Simulation summary

When Sr<sub>3</sub>PbTe<sub>4</sub> (strontium lead telluride) (P4/mmm) is calculated with r2SCAN+rVV10, the m<sub>e</sub>* is 0.21 m_e. When CaNbF<sub>6</sub> (calcium niobium fluoride) (P-1) is calculated with r²SCAN, the m<sub>e</sub>* is 6.20 m_e. We ran r2SCAN+rVV10 on FrGaS<sub>2</sub> (francium gallium sulfide) (C2/c) and found that its m<sub>e</sub>* is 0.31 m_e. When CsCd4As3 (P4/mmm) is calculated with r2SCAN+rVV10, the m<sub>e</sub>* is 0.16 m_e.